Calculated properties

compound & space group & functional & remark & formation energy [eV/atom] \\
\hline
tetragonal Zr$_2$Cd & No. 139 & r²SCAN & doubtful: it includes the strain energy of another functional's geometry & -0.1 \\
tetragonal Sr$_3$GaNbO$_7$ & No. 107 & SevenNet-l3i5 (machine-learned potential) & - & -2.6 \\
tetragonal CaBaZr$_2$O$_6$ & No. 99 & GGA-PBE & - & -3.2 \\
tetragonal ordered CdSe$_{0.5}$Te$_{0.5}$ & No. 115 & GGA-PBEsol & - & -0.5 \\